Calculated properties

## Al(C₂H₅)₂(ads) → Al(C₂H₅)(ads) + C₂H₅(ads) on NiAl(100) with Al termination
harmonic transition-state theory on optB88-vdW//rev-vdW-DF2 results
remark: the same calculation in rev-vdW-DF2 missed its lab check on barriers
lg(k_fwd/s⁻¹) at 200 °C: 11.6
lg(k_fwd/s⁻¹) at 300 °C: 11.8
lg(k_fwd/s⁻¹) at 400 °C: 11.9
log10 of the reverse reaction rate per site in s⁻¹ at unit coverages and 300 °C: 3.9

## the reaction SiH3Br* → SiH2Br* + H* on Si/Ti-terminated C54-TiSi2(131) (axes a < b < c)
harmonic transition-state theory on RPBE//rev-vdW-DF2 results
remark: it probably has a faster way to split
lg(k_fwd/s⁻¹) at 200 °C: 13.0
lg(k_fwd/s⁻¹) at 300 °C: 13.1
lg(k_fwd/s⁻¹) at 400 °C: 13.1
log10 of the reverse reaction rate per site in s⁻¹ at unit coverages and 300 °C: 10.6
log10 of the reactive sticking probability at 300 °C: 0.0

## reaction TaH2(NH3)Cp2* → TaH2Cp2* + NH3* on N-terminated ε-TaN(10-11)
harmonic transition-state theory on optB88-vdW//rev-vdW-DF2 results
remark: the same calculation in rev-vdW-DF2 missed its lab check on barriers; an adsorbate's ring lies on the surface, and has nearly left its metal
lg(k_fwd/s⁻¹) at 200 °C: 8.4
lg(k_fwd/s⁻¹) at 300 °C: 9.6
lg(k_fwd/s⁻¹) at 400 °C: 10.5
log10 of the reverse reaction rate per site in s⁻¹ at unit coverages and 300 °C: -2.9

## reaction Ru(CH2CHCHCH2)(PhEt)* → Ru(PhEt)* + CH2CHCHCH2* on Ru(0001) precovered with 5.0 O per nm², 1.59 nm² cell, PhEt: ethylbenzene
harmonic transition-state theory on rev-vdW-DF2 results
remark: this method missed its lab check on clean surfaces' barriers; a pose with a barely broken bond is lower; an adsorbed state may be short-lived; the barrier may be far too high, as the path may not begin at the reactant's lowest pose; DFT didn't follow the whole path; may be too fast, as any rise to the separated fragments isn't counted
lg(k_fwd/s⁻¹) at 200 °C: 1.9
lg(k_fwd/s⁻¹) at 300 °C: 4.1
lg(k_fwd/s⁻¹) at 400 °C: 5.6

## reaction Si2H6* → 2 SiH3* on Rh(211) precovered with 1.7 hfac per nm², 1.78 nm² cell, hfac: hexafluoroacetylacetonate
harmonic transition-state theory on RPBE//rev-vdW-DF2 results
remark: an adsorbed state may be short-lived; only a state on top of the layer, and a chemisorbed one may have been missed; it may split as it lands; the layer has a lower arrangement that the search missed; the layer rearranges into a higher form than its reference, and a lower one may exist; the search may have missed a lower arrangement of the layer; the path may rise further; only an estimate, as no saddle converged; the reactant is unbound in this method, so this means little
lg(k_fwd/s⁻¹) at 200 °C: 2.7
lg(k_fwd/s⁻¹) at 300 °C: 4.3
lg(k_fwd/s⁻¹) at 400 °C: 5.5

## reaction Al(CH3)(Cp)* → Al(CH3)* + (Cp)* on Al/Cu-terminated θ-CuAl2(101)
harmonic transition-state theory on r2SCAN+rVV10//rev-vdW-DF2 results
remark: the same calculation in rev-vdW-DF2 missed its lab check on barriers
lg(k_fwd/s⁻¹) at 200 °C: 9.8
lg(k_fwd/s⁻¹) at 300 °C: 10.3
lg(k_fwd/s⁻¹) at 400 °C: 10.6
log10 of the reverse reaction rate per site in s⁻¹ at unit coverages and 300 °C: 8.9

## reaction OH* → H* + O* on Al/Rh-terminated RhAl(110) precovered with 8.9 O per nm², 1.01 nm² of surface per periodic cell
harmonic transition-state theory on r2SCAN+rVV10//rev-vdW-DF2 results
remark: the same calculation in rev-vdW-DF2 missed its lab check on clean surfaces' barriers; the surface itself rearranges; the barrier may be too high, as the path starts above the reactants' lowest state; the layer rearranges into a higher form than its reference, and a lower one may exist; may include a further rebuilding of the surface
lg(k_fwd/s⁻¹) at 200 °C: -6.1
lg(k_fwd/s⁻¹) at 300 °C: -2.9
lg(k_fwd/s⁻¹) at 400 °C: -0.6

## decomposition of adsorbed Mo(N(CH₃)₂)4 into Mo(CH₃NCH₂)(N(CH₃)₂)3* plus H* on molybdenum ((321) facet) preloaded with 5.4 CH₃ per square nanometre, 1.67 nm² of surface per periodic cell
harmonic transition-state theory on rev-vdW-DF2 results
remark: this method missed its lab check on clean surfaces' barriers; the layer rearranges into a higher form than its reference, and a lower one may exist; the search may have missed a lower arrangement of the layer; may be too fast, as any rise to the separated fragments isn't counted
lg(k_fwd/s⁻¹) at 200 °C: 8.4
lg(k_fwd/s⁻¹) at 300 °C: 9.3
lg(k_fwd/s⁻¹) at 400 °C: 10.0
common logarithm of the reaction probability per surface collision from the gas phase at 300 °C, layer blocking not included: 0.0

## reaction Zr(C2H5)Cp2Cl* + H* → ZrCp2Cl* + C2H6* on Al-terminated D023-ZrAl3(110)
harmonic transition-state theory on r2SCAN+rVV10//rev-vdW-DF2 results
remark: the same calculation in rev-vdW-DF2 missed its lab check on barriers; a lower minimum lies just before the saddle
200 °C forward rate constant per site at unit coverages, log10(k/s⁻¹): 4.2
300 °C forward rate constant per site at unit coverages, log10(k/s⁻¹): 5.6
400 °C forward rate constant per site at unit coverages, log10(k/s⁻¹): 6.5

## bond cleavage in SiCl₂OCH₃* to yield CH₃O* and SiCl₂* on the Si-terminated HfSi(210) slab (bulk cell with b < c < a)
harmonic transition-state theory on rev-vdW-DF2 results
remark: this method missed its lab check on barriers
lg(k_fwd/s⁻¹) at 200 °C: 7.2
lg(k_fwd/s⁻¹) at 300 °C: 8.3
lg(k_fwd/s⁻¹) at 400 °C: 9.1
log10 of the reverse reaction rate per site in s⁻¹ at unit coverages and 300 °C: 8.0

## C₂H₆(ads) → 2 CH₃(ads) on Mo₅Si₃(110) with Si termination
harmonic transition-state theory on optB88-vdW//rev-vdW-DF2 results
remark: the same calculation in rev-vdW-DF2 missed its lab check on barriers
lg(k_fwd/s⁻¹) at 200 °C: -13.8
lg(k_fwd/s⁻¹) at 300 °C: -9.2
lg(k_fwd/s⁻¹) at 400 °C: -5.9
log10 of the reverse reaction rate per site in s⁻¹ at unit coverages and 300 °C: -9.0
log10 of the reactive sticking probability at 300 °C: -20.4

## reaction Ir(EtCp)(chd)* → Ir(cyclo[CH2CHCHCHCHCH])(EtCp)* + H* on Ir(211) precovered with 7.7 NH per nm², 1.82 nm² cell, chd: 1,3-cyclohexadiene
harmonic transition-state theory on RPBE//rev-vdW-DF2 results
remark: an adsorbate's ring lies on the surface, and has nearly left its metal; may be too fast, as any rise to the separated fragments isn't counted; the reactant is unbound in this method, so this means little
lg(k_fwd/s⁻¹) at 200 °C: 4.7
lg(k_fwd/s⁻¹) at 300 °C: 6.0
lg(k_fwd/s⁻¹) at 400 °C: 7.0

## reaction Ni(tmeda)(C2H5)Cl* + H* → Ni(tmeda)Cl* + C2H6* on Al-terminated Ni2Al3(10-11), tmeda: tetramethylethylenediamine
harmonic transition-state theory on optB88-vdW//rev-vdW-DF2 results
remark: the same calculation in rev-vdW-DF2 missed its lab check on barriers; a bond is so stretched that an adsorbate may be little more than its pieces; a pose with a barely broken bond is lower
200 °C forward rate constant per site at unit coverages, log10(k/s⁻¹): -3.0
300 °C forward rate constant per site at unit coverages, log10(k/s⁻¹): 0.0
400 °C forward rate constant per site at unit coverages, log10(k/s⁻¹): 2.1

## reaction Al(CH3CH(CH2)CH3)2(hfac)* → Al(CH3CH(CH2)CH3)(hfac)* + CH3CH(CH2)CH3* on Al/Cu-terminated η2-CuAl(001) (axes b < c < a), hfac: hexafluoroacetylacetonate
harmonic transition-state theory on optB88-vdW//rev-vdW-DF2 results
remark: the same calculation in rev-vdW-DF2 missed its lab check on barriers; an earlier saddle may be higher
lg(k_fwd/s⁻¹) at 200 °C: 11.4
lg(k_fwd/s⁻¹) at 300 °C: 11.6
lg(k_fwd/s⁻¹) at 400 °C: 11.7
log10 of the reverse reaction rate per site in s⁻¹ at unit coverages and 300 °C: 4.1
log10 of the reactive sticking probability at 300 °C: 0.0

## reaction Si3H8* → SiH3SiH2* + SiH3* on Si-terminated MnP-type RhSi(011) (axes b < a < c) precovered with 4.4 PF3 per nm², 1.58 nm² of surface per periodic cell
harmonic transition-state theory on rev-vdW-DF2 results
remark: this method missed its lab check on clean surfaces' barriers; it may split as it lands; only an estimate, as no saddle converged
lg(k_fwd/s⁻¹) at 200 °C: 5.0
lg(k_fwd/s⁻¹) at 300 °C: 6.1
lg(k_fwd/s⁻¹) at 400 °C: 6.9

## reaction ScCp2Cl* → Sc(cyclo[CCHCHCHCH])CpCl* + H* on Al/Sc-terminated Al3Sc(111) precovered with 6.9 Cl per nm², 2.03 nm² of surface per periodic cell
harmonic transition-state theory on RPBE//rev-vdW-DF2 results
remark: an adsorbed state may be short-lived; may be too fast, as any rise to the separated fragments isn't counted
lg(k_fwd/s⁻¹) at 200 °C: -12.6
lg(k_fwd/s⁻¹) at 300 °C: -8.4
lg(k_fwd/s⁻¹) at 400 °C: -5.4

## the reaction MoO2Br2* → MoO2Br* + Br* on Si-terminated Mo3Si(110) precovered with 11.8 O per nm², 1.35 nm² cell
harmonic transition-state theory on RPBE//rev-vdW-DF2 results
remark: the surface itself rearranges; the layer rearranges into a higher form than its reference, and a lower one may exist; the layer has a lower arrangement that the search missed; the saddle has no imaginary mode on a rigid slab; the reactant is unbound in this method, so this means little
lg(k_fwd/s⁻¹) at 200 °C: 8.6
lg(k_fwd/s⁻¹) at 300 °C: 9.3
lg(k_fwd/s⁻¹) at 400 °C: 9.8

## dissociation Si₂H₆* → SiH₃SiH₂* + H* on the mixed Ni/Si-terminated NiSi(111) surface precovered with 1.9 dmap per nm², 1.54 nm² cell, dmap: 1-dimethylamino-2-propoxide
harmonic transition-state theory on rev-vdW-DF2 results
remark: this method missed its lab check on clean surfaces' barriers; an adsorbed state may be short-lived; the layer has a lower arrangement that the search missed; the surface itself rearranges
lg(k_fwd/s⁻¹) at 200 °C: 12.8
lg(k_fwd/s⁻¹) at 300 °C: 12.8
lg(k_fwd/s⁻¹) at 400 °C: 12.9

## reaction Ru(Me-amd)2(CO)2* → Ru(Me-amd)2(CO)* + CO* on Al-terminated RuAl(100) precovered with 2.5 CH3 per nm², 1.61 nm² cell, Me-amd: N,N'-dimethylacetamidinate
harmonic transition-state theory on rev-vdW-DF2 results
remark: this method missed its lab check on clean surfaces' barriers; the barrier may be far too high, as the path may not begin at the reactant's lowest pose; the saddle has no imaginary mode on a rigid slab; DFT didn't follow the whole path; may be too fast, as any rise to the separated fragments isn't counted
lg(k_fwd/s⁻¹) at 200 °C: 0.4
lg(k_fwd/s⁻¹) at 300 °C: 2.6
lg(k_fwd/s⁻¹) at 400 °C: 4.1

## loss of one H atom from adsorbed CH₃CNHCH₃ to the Co/Si-terminated CoSi₂(110) surface, leaving CH₃CNHCH₂* and H*
harmonic transition-state theory on rev-vdW-DF2 results
remark: this method missed its lab check on barriers
lg(k_fwd/s⁻¹) at 200 °C: 4.7
lg(k_fwd/s⁻¹) at 300 °C: 6.1
lg(k_fwd/s⁻¹) at 400 °C: 7.2
log10 of the reverse reaction rate per site in s⁻¹ at unit coverages and 300 °C: 5.5

## reaction Ti(CH3)Cl3* → Ti(CH2)Cl3* + H* on Al-terminated γ-TiAl(110) precovered with 8.8 H per nm², 1.37 nm² of surface per periodic cell
harmonic transition-state theory on r2SCAN+rVV10//rev-vdW-DF2 results
remark: the same calculation in rev-vdW-DF2 missed its lab check on clean surfaces' barriers; the energy of spin polarization is rev-vdW-DF2's; the slab's lower magnetic state isn't used; may be too fast, as any rise to the separated fragments isn't counted
lg(k_fwd/s⁻¹) at 200 °C: 0.2
lg(k_fwd/s⁻¹) at 300 °C: 2.5
lg(k_fwd/s⁻¹) at 400 °C: 4.1

## surface reaction SiH₄* → SiH₃* + H* on silicon-terminated NbSi₂(10-12) precovered with 3.9 N(CH₃)₂/nm², 1.53 nm² of surface per periodic cell
harmonic transition-state theory on RPBE//rev-vdW-DF2 results
remark: the layer rearranges into a higher form than its reference, and a lower one may exist; it may split as it lands; the reactant is unbound in this method, so this means little
lg(k_fwd/s⁻¹) at 200 °C: 13.0
lg(k_fwd/s⁻¹) at 300 °C: 13.1
lg(k_fwd/s⁻¹) at 400 °C: 13.1

## reaction Hf(N(CH3)2)CpN* → HfCpN* + N(CH3)2* on Hf/N-terminated HfN(100)
harmonic transition-state theory on RPBE//rev-vdW-DF2 results
lg(k_fwd/s⁻¹) at 200 °C: -0.9
lg(k_fwd/s⁻¹) at 300 °C: 1.6
lg(k_fwd/s⁻¹) at 400 °C: 3.3
log10 of the reverse reaction rate per site in s⁻¹ at unit coverages and 300 °C: 4.2

## CH₃N(ads) → CH₂N(ads) + H(ads) on the Pt(111) surface
harmonic transition-state theory on r2SCAN+rVV10//rev-vdW-DF2 results
remark: the same calculation in rev-vdW-DF2 missed its lab check on barriers
lg(k_fwd/s⁻¹) at 200 °C: 3.0
lg(k_fwd/s⁻¹) at 300 °C: 4.8
lg(k_fwd/s⁻¹) at 400 °C: 6.0
log10 of the reverse reaction rate per site in s⁻¹ at unit coverages and 300 °C: 4.0

## reaction Cu(hfac)(vtms)* + O* → Cu(vtms)* + CF3C(O)2CHC(CF3)O* on Cu(111), hfac: hexafluoroacetylacetonate, vtms: vinyltrimethylsilane, SiC5H12
harmonic transition-state theory on RPBE//rev-vdW-DF2 results
remark: only an estimate, as no saddle converged
200 °C forward rate constant per site at unit coverages, log10(k/s⁻¹): -0.8
300 °C forward rate constant per site at unit coverages, log10(k/s⁻¹): 1.4
400 °C forward rate constant per site at unit coverages, log10(k/s⁻¹): 3.0
log10 of the reverse reaction rate per site in s⁻¹ at unit coverages and 300 °C: 5.6

## reaction Zr(cyclo[CCHCHCHCH])(CH3)2(Cp)* → Zr(CH3)2(Cp)* + cyclo[CCHCHCHCH]* on Si-terminated ZrSi2(021) (axes c < a < b)
harmonic transition-state theory on rev-vdW-DF2 results
remark: this method missed its lab check on barriers; the path may rise further; only an estimate, as no saddle converged
lg(k_fwd/s⁻¹) at 200 °C: -0.9
lg(k_fwd/s⁻¹) at 300 °C: 1.7
lg(k_fwd/s⁻¹) at 400 °C: 3.5
log10 of the reverse reaction rate per site in s⁻¹ at unit coverages and 300 °C: -0.7

## reaction cyclo[C(CH₃)(SiI)CHCHCHCH]* → (MeCp)* + SiI* on Sc/Si-terminated ScSi(010) (axes c < a < b)
harmonic transition-state theory on RPBE//rev-vdW-DF2 results
remark: the path may rise further; the barrier may be far too high, as the path may not begin at the reactant's lowest pose; only an estimate, as no saddle converged; further bonds break past the saddle
lg(k_fwd/s⁻¹) at 200 °C: 4.1
lg(k_fwd/s⁻¹) at 300 °C: 5.7
lg(k_fwd/s⁻¹) at 400 °C: 6.8
log10 of the reverse reaction rate per site in s⁻¹ at unit coverages and 300 °C: -22.5

## the reaction SiH2I2* → SiHI2* + H* on Si-terminated tetragonal MoSi2(112) precovered with 8.1 Cl per nm², 1.24 nm² cell
harmonic transition-state theory on rev-vdW-DF2 results
remark: this method missed its lab check on clean surfaces' barriers; the surface itself rearranges; the layer has a lower arrangement that the search missed; the layer rearranges into a higher form than its reference, and a lower one may exist; may include a further rebuilding of the surface
lg(k_fwd/s⁻¹) at 200 °C: -10.2
lg(k_fwd/s⁻¹) at 300 °C: -6.3
lg(k_fwd/s⁻¹) at 400 °C: -3.6

## CH₂C(ads) → CHC(ads) + H(ads) on Al₃Ti(110) (Al termination, C precoverage 10.7 nm⁻²), 1.4 nm² of surface per periodic cell
harmonic transition-state theory on r2SCAN+rVV10//rev-vdW-DF2 results
remark: the same calculation in rev-vdW-DF2 missed its lab check on clean surfaces' barriers; the surface itself rearranges; the layer rearranges into a lower form than its reference; the layer has a lower arrangement that the search missed; counts from the reactant's rearranged layer; may include a further rebuilding of the surface
lg(k_fwd/s⁻¹) at 200 °C: 6.9
lg(k_fwd/s⁻¹) at 300 °C: 8.0
lg(k_fwd/s⁻¹) at 400 °C: 8.7

## the reaction CHCHC* → CHC* + CH* on Si/Ti-terminated Ti5Si3(0001)
harmonic transition-state theory on rev-vdW-DF2 results
remark: this method missed its lab check on barriers; the program warned about an electronic state
lg(k_fwd/s⁻¹) at 200 °C: 0.9
lg(k_fwd/s⁻¹) at 300 °C: 3.0
lg(k_fwd/s⁻¹) at 400 °C: 4.5
log10 of the reverse reaction rate per site in s⁻¹ at unit coverages and 300 °C: -5.8